{"compound": "Ti3AuSb5", "space_group": "P2_1/m", "method": "r2SCAN+rVV10", "ρ [g/cm3]": 8.30, "decomposition energy (negative if stable) [meV/atom]": 110, "crystal binding energy relative to isolated atoms [eV/atom]": 3.96, "density of states at the Fermi level [per eV per atom]": 0.44}
{"compound": "YAlSiO5", "space_group": "P2_1/c", "method": "r²SCAN", "ρ [g/cm3]": 3.76, "crystal binding energy relative to isolated atoms [eV/atom]": 6.70}
{"compound": "Ba3FeTiN4", "space_group": "Cmce", "method": "r²SCAN", "E_form [eV/atom]": -1.08}
{"compound": "SrAg2As2O7", "space_group": "P1", "method": "r²SCAN", "theoretical band gap E_g [eV]": 1.80}
{"compound": "silicon dioxide", "space_group": "P2", "system": "(001) face", "experiment": "SiO2 (amorphous): mean surface energy 0.259 J/m² (296 K, heat of solution)", "method": "r2SCAN+rVV10", "surface energy γ [J/m^2]": 0.44}
{"compound": "iron digermanide", "space_group": "P4/mmm", "system": "double counting: fixed, bands: pbesol, kelvin: 600", "method": "PBEsol+DMFT at 600 K with a fixed double counting", "magnetic-ion share of the DMFT DOS at the gap edge where that share is smaller (0 if gapless or if a wide band sets the gap) [%]": 0.00}
{"compound": "Ba2Sr2BiSbTe", "space_group": "Pmc2_1", "method": "HSE06", "remark": "without spin-orbit coupling", "theoretical band gap E_g [eV]": 0.41}
{"compound": "MnIr", "space_group": "P4/mmm", "method": "GGA-PBEsol", "E_form [eV/atom]": -0.27}
{"compound": "CaRu2Ge2", "space_group": "I4/mmm", "method": "r²SCAN", "mean atomic volume [A^3/atom]": 18.1}
{"compound": "CoRh3Zn4", "space_group": "Im-3m", "method": "r²SCAN", "largest site-resolved magnetic moment [Bohr magnetons]": 1.74, "saturation magnetization [T]": 0.00, "abs((N_↑ − N_↓)/(N_↑ + N_↓)) at E_F [%]": 0.00, "E(lowest non-FM order) − E(FM) [meV per magnetic atom]": -76}
{"compound": "MnO", "space_group": "P4/nmm", "method": "r2SCAN+U+rVV10", "net spin moment [μ_B/atom]": 0.00}
{"compound": "LaHf3As4", "space_group": "Pmmn", "method": "r2SCAN+rVV10", "mean atomic volume [A^3/atom]": 21.7}
{"compound": "Mo2CoNiPt3", "space_group": "Pmmn", "method": "r²SCAN", "theoretical band gap E_g [eV]": 0.00}
{"compound": "HfTi3O5", "space_group": "P-1", "method": "r2SCAN+U", "largest site-resolved magnetic moment [Bohr magnetons]": 1.22, "saturation magnetization [T]": 0.00}
{"compound": "Lu3Fe2AlSi2", "space_group": "Cmcm", "method": "r²SCAN", "mean atomic volume [A^3/atom]": 18.2}
{"compound": "NaMgIrH6", "space_group": "R-3m", "method": "r²SCAN", "net spin moment [μ_B/atom]": 0.00}